Relaxed structures from a DFT study of these cases:
- cleavage on the (310) plane of Si (Fd-3m)
- the (310) surface of Si (Fd-3m)

They can include metastable forms, forms that only their symmetry keeps from distorting, and reference structures, such as a clean host or a free molecule. Many lattices were held, and may come from another functional. Learned potentials proposed many of the starting structures, and made any amorphous part.

A slab (42 Si atoms), relaxed in r2SCAN with the first 10 atoms held:
42
Lattice="5.44 0 0 0 8.6014 0 0 0 29.7" pbc="T T F"
Si 0 0 13.131
Si 4.08 4.301 13.131
Si 2.72 2.58 13.991
Si 1.36 6.881 13.991
Si 4.08 0.86 14.851
Si 0 5.161 14.851
Si 1.36 3.441 15.712
Si 2.72 7.741 15.712
Si 0 1.72 16.572
Si 4.08 6.021 16.572
Si 3.128 1.104 6.893
Si 0.952 5.405 6.893
Si 1.614 3.059 7.048
Si 2.466 7.359 7.048
Si 5.278 1.66 7.897
Si 4.242 5.96 7.897
Si 2.75 4.288 8.775
Si 1.33 8.589 8.775
Si 4.101 2.569 9.727
Si 5.419 6.87 9.727
Si 2.689 0.862 10.531
Si 1.391 5.163 10.531
Si 0.03 3.45 11.423
Si 4.05 7.751 11.423
Si 1.362 1.715 12.275
Si 2.718 6.016 12.275
Si 1.362 0.005 17.428
Si 2.718 4.306 17.428
Si 4.05 2.571 18.28
Si 0.03 6.871 18.28
Si 2.689 0.858 19.172
Si 1.391 5.159 19.172
Si 5.419 3.452 19.976
Si 4.101 7.752 19.976
Si 1.33 1.733 20.928
Si 2.75 6.034 20.928
Si 5.278 0.061 21.806
Si 4.242 4.361 21.806
Si 2.466 2.962 22.655
Si 1.614 7.263 22.655
Si 3.128 0.616 22.81
Si 0.952 4.917 22.81

A slab (42 Si atoms), relaxed in r2SCAN with the first 12 atoms held:
42
Lattice="5.44 0 0 0 8.6014 0 0 0 30.6" pbc="T T F"
Si 5.439 0 13.131
Si 4.079 4.301 13.131
Si 2.719 2.581 13.991
Si 1.359 6.881 13.991
Si 4.079 0.86 14.851
Si 5.439 5.161 14.851
Si 1.359 3.441 15.711
Si 2.719 7.741 15.711
Si 5.439 1.72 16.571
Si 4.079 6.021 16.571
Si 1.359 0 17.432
Si 2.719 4.301 17.432
Si 1.64 3.417 6.857
Si 2.249 7.299 6.937
Si 0.725 5.551 7.145
Si 4.025 6.076 7.949
Si 0.398 2.042 8.244
Si 1.358 8.552 8.744
Si 2.791 4.256 8.805
Si 4.103 2.549 9.716
Si 5.375 6.935 9.718
Si 2.728 0.811 10.516
Si 1.38 5.184 10.489
Si 0.037 3.464 11.413
Si 4.046 7.72 11.466
Si 1.374 1.714 12.244
Si 2.693 6 12.276
Si 4.106 2.602 18.286
Si 5.425 6.888 18.318
Si 2.752 0.882 19.097
Si 1.321 5.137 19.15
Si 4.071 7.791 20.047
Si 5.418 3.417 20.074
Si 1.424 1.667 20.845
Si 2.695 6.053 20.847
Si 0.001 0.049 21.819
Si 4.007 4.345 21.758
Si 0.961 6.56 22.319
Si 2.774 2.525 22.614
Si 0.633 3.051 23.418
Si 4.549 1.303 23.625
Si 5.158 5.185 23.706

A slab (42 Si atoms), relaxed in r2SCAN with the first 12 atoms held:
42
Lattice="5.44 0 0 0 8.6014 0 0 0 30.6" pbc="T T F"
Si 0 0 13.131
Si 4.08 4.301 13.131
Si 2.72 2.581 13.991
Si 1.36 6.881 13.991
Si 4.08 0.86 14.852
Si 0 5.161 14.852
Si 1.36 3.441 15.712
Si 2.72 7.742 15.712
Si 0 1.721 16.572
Si 4.08 6.021 16.572
Si 1.36 0 17.432
Si 2.72 4.301 17.432
Si 0.413 5.567 6.422
Si 1.975 6.94 7.517
Si 1.016 3.655 7.566
Si 5.199 1.677 7.683
Si 4.09 6.005 7.957
Si 1.239 0.14 8.792
Si 2.834 4.224 8.88
Si 4.166 2.496 9.67
Si 5.379 6.933 9.707
Si 2.711 0.842 10.515
Si 1.344 5.171 10.523
Si 0.003 3.429 11.407
Si 4.044 7.749 11.449
Si 1.372 1.719 12.26
Si 2.705 6.01 12.271
Si 4.095 2.592 18.292
Si 5.427 6.883 18.303
Si 2.756 0.853 19.114
Si 1.356 5.173 19.156
Si 0.015 3.431 20.041
Si 4.088 7.76 20.048
Si 1.42 1.669 20.856
Si 2.633 6.106 20.894
Si 3.965 4.378 21.683
Si 0.12 8.462 21.771
Si 2.709 2.597 22.606
Si 1.6 6.925 22.88
Si 4.824 1.662 23.046
Si 0.343 4.947 22.997
Si 0.946 3.035 24.141

A slab (84 Si atoms), relaxed in r2SCAN with the first 24 atoms held:
84
Lattice="0 8.6014 0 -10.88 0 0 0 0 30.6" pbc="T T F"
Si -5.44 0 13.131
Si 0 0 13.131
Si -6.8 4.301 13.131
Si -1.36 4.301 13.131
Si -8.16 2.58 13.991
Si -2.72 2.58 13.991
Si -9.52 6.881 13.991
Si -4.08 6.881 13.991
Si -6.8 0.86 14.851
Si -1.36 0.86 14.851
Si -5.44 5.161 14.851
Si 0 5.161 14.851
Si -9.52 3.441 15.712
Si -4.08 3.441 15.712
Si -8.16 7.741 15.712
Si -2.72 7.741 15.712
Si -5.44 1.72 16.572
Si 0 1.72 16.572
Si -6.8 6.021 16.572
Si -1.36 6.021 16.572
Si -9.52 0 17.432
Si -4.08 0 17.432
Si -8.16 4.301 17.432
Si -2.72 4.301 17.432
Si -10.467 5.565 6.421
Si -5.027 5.565 6.421
Si -8.906 6.938 7.517
Si -3.466 6.938 7.517
Si -9.866 3.654 7.568
Si -4.426 3.654 7.568
Si -5.679 1.676 7.684
Si -0.239 1.676 7.684
Si -6.791 6.008 7.956
Si -1.351 6.008 7.956
Si -9.64 0.138 8.793
Si -4.2 0.138 8.793
Si -8.045 4.224 8.878
Si -2.605 4.224 8.878
Si -6.712 2.496 9.67
Si -1.272 2.496 9.67
Si -5.501 6.932 9.708
Si -0.061 6.932 9.708
Si -8.168 0.842 10.515
Si -2.728 0.842 10.515
Si -9.535 5.169 10.522
Si -4.095 5.169 10.522
Si -10.876 3.428 11.407
Si -5.436 3.428 11.407
Si -6.836 7.749 11.449
Si -1.396 7.749 11.449
Si -9.507 1.718 12.26
Si -4.067 1.718 12.26
Si -8.175 6.009 12.27
Si -2.735 6.009 12.27
Si -6.785 2.592 18.292
Si -1.345 2.592 18.292
Si -5.453 6.883 18.303
Si -0.013 6.883 18.303
Si -8.124 0.853 19.113
Si -2.684 0.853 19.113
Si -9.524 5.173 19.155
Si -4.084 5.173 19.155
Si -10.865 3.432 20.041
Si -5.425 3.432 20.041
Si -6.792 7.76 20.048
Si -1.352 7.76 20.048
Si -9.459 1.67 20.855
Si -4.019 1.67 20.855
Si -8.248 6.105 20.893
Si -2.808 6.105 20.893
Si -6.915 4.378 21.685
Si -1.475 4.378 21.685
Si -10.76 8.464 21.769
Si -5.32 8.464 21.769
Si -8.169 2.594 22.606
Si -2.729 2.594 22.606
Si -9.281 6.926 22.879
Si -3.841 6.926 22.879
Si -6.054 1.663 23.046
Si -0.614 1.663 23.046
Si -10.534 4.948 22.995
Si -5.094 4.948 22.995
Si -9.933 3.036 24.142
Si -4.493 3.036 24.142

A slab (84 Si atoms), relaxed in r2SCAN with the first 24 atoms held:
84
Lattice="0 8.6014 0 -10.88 0 0 0 0 30.6" pbc="T T F"
Si -5.441 0 13.13
Si -0.001 0 13.13
Si -6.801 4.301 13.13
Si -1.361 4.301 13.13
Si -8.161 2.581 13.99
Si -2.721 2.581 13.99
Si -9.521 6.882 13.99
Si -4.081 6.882 13.99
Si -6.801 0.861 14.85
Si -1.361 0.861 14.85
Si -5.441 5.161 14.85
Si -0.001 5.161 14.85
Si -9.521 3.441 15.711
Si -4.081 3.441 15.711
Si -8.161 7.742 15.711
Si -2.721 7.742 15.711
Si -5.441 1.721 16.571
Si -0.001 1.721 16.571
Si -6.801 6.021 16.571
Si -1.361 6.021 16.571
Si -9.521 0 17.431
Si -4.081 0 17.431
Si -8.161 4.301 17.431
Si -2.721 4.301 17.431
Si -2.087 1.021 6.904
Si -3.92 2.64 7.019
Si -10.122 4.086 7.028
Si -4.304 5.048 6.976
Si -2.673 7.314 7.204
Si -7.274 8.102 7.74
Si -0.072 1.932 7.821
Si -6.531 5.844 7.942
Si -5.639 1.242 8.037
Si -1.005 5.683 8.005
Si -8.284 4.324 8.647
Si -9.444 0.124 8.67
Si -2.813 4.327 8.828
Si -3.995 8.378 8.919
Si -6.859 2.589 9.6
Si -10.747 6.931 9.63
Si -1.425 2.541 9.673
Si -5.469 6.786 9.828
Si -8.208 0.913 10.544
Si -9.426 5.204 10.528
Si -2.721 0.818 10.588
Si -4.072 5.107 10.65
Si -5.481 3.398 11.381
Si -0.014 3.503 11.355
Si -1.294 7.732 11.371
Si -6.848 7.774 11.439
Si -4.097 1.705 12.275
Si -9.566 1.758 12.266
Si -8.151 6.028 12.3
Si -2.683 6.032 12.286
Si -6.839 2.571 18.274
Si -1.371 2.574 18.261
Si -10.837 6.844 18.295
Si -5.425 6.897 18.286
Si -2.674 0.828 19.122
Si -8.228 0.87 19.19
Si -9.508 5.099 19.206
Si -4.041 5.205 19.18
Si -5.45 3.495 19.911
Si -0.096 3.399 20.033
Si -1.314 7.689 20.017
Si -6.801 7.784 19.973
Si -4.053 1.816 20.733
Si -9.655 1.671 20.931
Si -8.097 6.061 20.888
Si -2.663 6.014 20.961
Si -5.527 0.224 21.642
Si -6.709 4.275 21.733
Si -1.238 4.278 21.914
Si -0.078 8.478 21.891
Si -3.883 7.361 22.524
Si -2.991 2.758 22.619
Si -8.517 2.919 22.556
Si -9.45 6.671 22.74
Si -2.248 0.5 22.821
Si -6.849 1.288 23.357
Si -10.28 4.516 23.533
Si -5.603 5.963 23.542
Si -5.219 3.554 23.585
Si -7.435 7.581 23.657

A slab (84 Si atoms, net moment 3.7 μB), relaxed in r2SCAN with the first 24 atoms held:
84
Lattice="0 8.6014 0 -10.88 0 0 0 0 30.6" pbc="T T F"
Si -5.441 0 13.13
Si -0.001 0 13.13
Si -6.801 4.301 13.13
Si -1.361 4.301 13.13
Si -8.161 2.581 13.99
Si -2.721 2.581 13.99
Si -9.521 6.882 13.99
Si -4.081 6.882 13.99
Si -6.801 0.861 14.85
Si -1.361 0.861 14.85
Si -5.441 5.161 14.85
Si -0.001 5.161 14.85
Si -9.521 3.441 15.711
Si -4.081 3.441 15.711
Si -8.161 7.742 15.711
Si -2.721 7.742 15.711
Si -5.441 1.721 16.571
Si -0.001 1.721 16.571
Si -6.801 6.021 16.571
Si -1.361 6.021 16.571
Si -9.521 0 17.431
Si -4.081 0 17.431
Si -8.161 4.301 17.431
Si -2.721 4.301 17.431
Si -2.136 1.052 6.529
Si -3.904 2.708 7.032
Si -4.332 5.162 7.02
Si -2.73 7.315 7.195
Si -10.233 4.028 7.366
Si -7.393 8.204 7.39
Si -0.206 1.798 7.808
Si -6.544 5.979 7.929
Si -5.645 1.263 7.969
Si -1.077 5.734 8.066
Si -9.446 0.119 8.645
Si -8.201 4.375 8.677
Si -2.844 4.32 8.849
Si -4.043 8.376 8.918
Si -6.839 2.572 9.585
Si -1.43 2.557 9.689
Si -10.739 6.942 9.651
Si -5.47 6.79 9.85
Si -8.23 0.924 10.521
Si -9.431 5.201 10.54
Si -2.723 0.813 10.563
Si -4.08 5.12 10.672
Si -5.48 3.397 11.383
Si -0.01 3.492 11.367
Si -1.302 7.735 11.376
Si -6.862 7.791 11.429
Si -4.094 1.7 12.265
Si -9.556 1.756 12.268
Si -8.144 6.035 12.301
Si -2.681 6.031 12.296
Si -6.841 2.571 18.265
Si -1.378 2.567 18.26
Si -10.846 6.847 18.293
Si -5.428 6.902 18.296
Si -2.66 0.811 19.132
Si -8.22 0.867 19.185
Si -9.512 5.11 19.194
Si -4.042 5.206 19.178
Si -5.442 3.482 19.889
Si -0.091 3.401 20.021
Si -1.292 7.678 20.04
Si -6.799 7.789 19.998
Si -4.052 1.813 20.711
Si -9.663 1.66 20.91
Si -8.092 6.045 20.872
Si -2.683 6.03 20.976
Si -5.479 0.227 21.643
Si -6.678 4.283 21.712
Si -1.321 4.228 21.884
Si -0.076 8.483 21.916
Si -8.445 2.869 22.495
Si -2.978 2.624 22.632
Si -3.878 7.339 22.592
Si -9.316 6.805 22.753
Si -2.129 0.398 23.171
Si -10.169 4.575 23.195
Si -6.792 1.288 23.366
Si -5.19 3.44 23.541
Si -5.618 5.895 23.529
Si -7.386 7.55 24.032

A slab (84 Si atoms, net moment 0.1 μB), relaxed in r2SCAN with the first 24 atoms held:
84
Lattice="5.44 -8.6014 0 5.44 8.6014 0 0 0 30.6" pbc="T T F"
Si 4.08 -4.301 13.131
Si 0 0 13.131
Si 5.44 0 13.131
Si 4.08 4.301 13.131
Si 1.36 -1.72 13.991
Si 6.8 -1.72 13.991
Si 2.72 2.58 13.991
Si 8.16 2.58 13.991
Si 5.44 -3.441 14.851
Si 4.08 0.86 14.851
Si 9.52 0.86 14.851
Si 5.44 5.161 14.851
Si 6.8 -5.161 15.711
Si 2.72 -0.86 15.711
Si 8.16 -0.86 15.711
Si 6.8 3.44 15.711
Si 5.44 -6.881 16.571
Si 4.08 -2.581 16.571
Si 5.44 1.72 16.571
Si 4.08 6.021 16.571
Si 2.72 -4.301 17.431
Si 1.36 0 17.431
Si 6.8 0 17.431
Si 2.72 4.301 17.431
Si 7.239 3.66 6.716
Si 6.222 -5.426 6.816
Si 2.256 -1.041 6.986
Si 6.251 5.735 6.954
Si 4.112 -4.403 7.182
Si 8.911 -0.261 7.39
Si 4.112 6.096 7.88
Si 3.836 -2.305 8.019
Si 5.156 -7.203 8.081
Si 6.183 2.245 8.314
Si 7.97 -4.319 8.53
Si 7.031 0.105 8.784
Si 1.299 -0.08 8.897
Si 7.916 3.879 9.062
Si 5.513 -1.604 9.545
Si 4.11 2.722 9.494
Si 5.389 6.837 9.78
Si 4.08 -6.216 9.886
Si 6.81 -3.417 10.406
Si 2.793 0.909 10.432
Si 6.774 5.17 10.642
Si 8.14 0.762 10.747
Si 4.142 -0.81 11.335
Si 5.474 -5.122 11.398
Si 5.381 3.45 11.395
Si 9.492 -0.952 11.516
Si 1.405 1.73 12.217
Si 8.103 -2.645 12.262
Si 2.772 -2.539 12.262
Si 6.74 1.739 12.313
Si 5.5 -1.739 18.249
Si 4.027 -6.063 18.3
Si 4.137 2.645 18.3
Si 5.395 6.871 18.345
Si 2.747 0.952 19.046
Si 6.858 -3.45 19.167
Si 8.098 0.809 19.227
Si 6.766 5.122 19.164
Si 4.1 -0.762 19.815
Si 5.466 -5.17 19.92
Si 9.447 -0.91 20.129
Si 5.429 3.417 20.156
Si 2.719 -2.386 20.676
Si 1.411 1.764 20.782
Si 6.727 1.604 21.017
Si 8.13 -2.722 21.068
Si 4.324 -3.879 21.5
Si 0.06 0.079 21.665
Si 5.208 -0.105 21.778
Si 4.269 4.319 22.032
Si 6.057 -2.245 22.248
Si 1.644 -1.399 22.481
Si 8.404 2.304 22.543
Si 2.688 2.505 22.682
Si 3.329 0.261 23.172
Si 2.688 -4.199 23.38
Si 5.988 -5.735 23.608
Si 9.984 1.041 23.576
Si 6.018 5.425 23.746
Si 5.001 -3.661 23.846

A slab (84 Si atoms), relaxed in r2SCAN with the first 24 atoms held:
84
Lattice="5.44 -8.6014 0 5.44 8.6014 0 0 0 30.6" pbc="T T F"
Si 4.08 -4.301 13.131
Si 0 0 13.131
Si 5.44 0 13.131
Si 4.08 4.301 13.131
Si 1.36 -1.72 13.991
Si 6.8 -1.72 13.991
Si 2.72 2.58 13.991
Si 8.16 2.58 13.991
Si 5.44 -3.441 14.851
Si 4.08 0.86 14.851
Si 9.52 0.86 14.851
Si 5.44 5.161 14.851
Si 6.8 -5.161 15.712
Si 2.72 -0.86 15.712
Si 8.16 -0.86 15.712
Si 6.8 3.441 15.712
Si 5.44 -6.881 16.572
Si 4.08 -2.58 16.572
Si 5.44 1.72 16.572
Si 4.08 6.021 16.572
Si 2.72 -4.301 17.432
Si 1.36 0 17.432
Si 6.8 0 17.432
Si 2.72 4.301 17.432
Si 5.957 -2.762 6.293
Si 8.47 1.145 6.933
Si 6.168 5.356 6.854
Si 7.816 -1.172 7.078
Si 2.174 -1.538 7.179
Si 6.992 3.128 7.268
Si 6.384 -4.734 7.42
Si 5.311 1.613 7.813
Si 5.221 -6.843 7.904
Si 4.173 -2.566 7.879
Si 4.112 5.999 7.903
Si 1.24 0.006 8.703
Si 2.782 4.246 8.812
Si 2.84 -4.311 8.878
Si 6.798 0.1 8.875
Si 4.119 2.513 9.641
Si 5.423 -1.682 9.687
Si 5.373 6.906 9.694
Si 4.108 -6.031 9.832
Si 6.816 -3.415 10.515
Si 2.677 0.842 10.456
Si 6.8 5.186 10.511
Si 8.17 0.845 10.623
Si 4.049 -0.851 11.402
Si 5.429 3.447 11.381
Si 5.508 -5.146 11.456
Si 9.502 -0.875 11.459
Si 2.707 -2.588 12.263
Si 8.151 -2.59 12.283
Si 1.387 1.699 12.256
Si 6.782 1.739 12.285
Si 4.079 -5.998 18.264
Si 5.418 -1.714 18.317
Si 4.053 2.553 18.305
Si 5.488 6.862 18.265
Si 6.766 -3.459 19.132
Si 8.166 0.91 19.101
Si 2.687 0.819 19.222
Si 6.837 5.137 19.197
Si 9.546 -0.799 19.881
Si 5.427 -5.21 20.019
Si 5.414 3.444 20.004
Si 4.083 -0.879 20.105
Si 8.146 -2.45 20.723
Si 6.79 1.718 20.849
Si 2.839 -2.695 20.996
Si 1.29 1.67 20.952
Si 4.064 4.487 21.625
Si 10.716 -0.072 21.801
Si 5.37 0.095 21.832
Si 4.231 -4.451 21.924
Si 6.435 6.548 22.263
Si 2.533 2.943 22.535
Si 7.095 -1.443 22.599
Si 8.225 2.267 22.698
Si 6.403 -3.793 22.921
Si 6.118 3.05 23.385
Si 8.969 0.076 23.484
Si 4.367 1.555 23.487
Si 5.215 5.178 23.621
